Computed values

At the LAK + Boltzmann transport with a constant mean free path level, BaPdSi3 [I4mm] (r2SCAN structure) (remark: the same calculation in r2SCAN missed its lab check) shows a low-field Hall coefficient R_0 for H ∥ a at T = 295 K of 0.023 ×10⁻¹⁰ m³/C, an ordinary part of the weak-field Hall coefficient at 295 K for H//c (R_H < 0 if electron-like) of 0.250 ×10⁻¹⁰ m³/C and a direction-averaged initial slope dρ_H/dB of the ordinary Hall resistivity at 295 K (negative if electron-like) of 0.099 ×10⁻¹⁰ m³/C.
At the ωB97X-D3(BJ) level, gaseous TaO2H⁺ (doublet, rearranged, cation of: hydridodioxotantalum) shows a shortest d(Ta–O) of 1.673 Å and a R_Ta–H of 2.636 Å.
At the r²SCAN-D4/SMD//B3LYP-D4 level, the aqueous cleavage of the Ge-Ge bond of Ge(GeH3)(OH)2-GeH3 (a cluster model of germanium) by H2F3⁻ (3 further explicit waters, etchant at 1 mol/L, associative path) (remark: this method missed its lab check) shows a Gibbs energy change ΔG for forming the prereaction complex from the separated reactants at 25 °C of 13.3 kJ mol⁻¹, a Gibbs free energy change at 25 °C from the separated reactants to transition state 1 (Ge-F bond-forming step) of 45.3 kJ mol⁻¹, a free energy of intermediate 1 (adduct) at 25 °C with respect to the separated reactants of 36.6 kJ mol⁻¹, a Gibbs free energy ΔG at 25 °C of the second transition state, in which the Ge–Ge bond breaks, referenced to infinitely separated reactants of 108.3 kJ mol⁻¹, a Gibbs free energy of the second intermediate (bond cleaved, new group on the central atom) relative to the separated reactants at 25 °C of 100.0 kJ mol⁻¹ and a relative free energy of TS3 (2 H transfers, 25 °C, isolated reactants = 0) of 96.5 kJ mol⁻¹.
At the r²SCAN with semicore states level, a Zn atom (bonded to 4 O at 1.91 to 2.07 Å) in amorphous In-Ga-Zn oxide (In:Ga:Zn = 1:3:2) (defect-free, quenched sample 7) (remark: such values missed their lab check; a learned potential made the glass) shows a zinc-67 quadrupolar coupling C_Q of 25.1 MHz.